Simulation summary

## a 4-layer stack of GaSe in AbbA BccB CbbC BaaB stacking, sites lettered from the bottom, anions in capitals
r2SCAN+rVV10 results
remark: not checked against measurements
share of the conduction band minimum on layer 1 from the bottom: 21 %
share of the conduction band minimum on layer 2 from the bottom: 32 %
share of the conduction band minimum on layer 3 from the bottom: 30 %
share of the conduction band minimum on layer 4 from the bottom: 17 %